{"formula": "Ca2LaMoO6", "sg": "P21/c, no. 14", "xc": "r²SCAN+U", "⟨μ_spin(Mo)⟩ including induced moments [μB]": 1}
{"formula": "CeCl6Pu", "sg": "P-6, no. 174", "xc": "r²SCAN+U", "closest Pu–Cl contact distance [Å]": 2.90, "closest Ce–Cl contact distance [Å]": 2.92}
{"formula": "C3H9N9O2", "sg": "P21, no. 4", "xc": "r²SCAN+rVV10 shifted to the HSE06 gap", "refractive index at 589 nm for light polarized at 16° to a": 1.52, "real part of the refractive index for E ∥ b at 589 nm": 1.88, "589 nm refractive index for polarization 19° off the c-axis": 1.92}
{"formula": "LaPd2Au", "sg": "P4/mmm", "xc": "r2SCAN meta-GGA", "ε″ (interband, 3 eV)": 15, "ε″ (interband, 5 eV)": 8.8}